Simulation summary

According to transition-state theory with Eckart tunneling on PW6B95-D3(BJ)//ωB97X-D3(BJ), the gas-phase oxidative addition Ru(C2H5)Cp(CO) + H2 → RuH2(C2H5)Cp(CO) (remark: the same calculation in ωB97M-V missed its lab check on rates; part of the path wasn't followed, so the barrier may be higher; a lower saddle may exist; one step's saddle wasn't found in DFT; may be far slower at low pressure) has a common logarithm of the high-pressure limiting rate coefficient in cm³ molecule⁻¹ s⁻¹ at 100 °C of -18.7, a common logarithm of the high-pressure limiting rate coefficient in cm³ molecule⁻¹ s⁻¹ at 200 °C of -16.8, a common logarithm of the high-pressure limiting rate coefficient in cm³ molecule⁻¹ s⁻¹ at 300 °C of -15.6 and a common logarithm of the high-pressure limiting rate coefficient in cm³ molecule⁻¹ s⁻¹ at 400 °C of -14.7.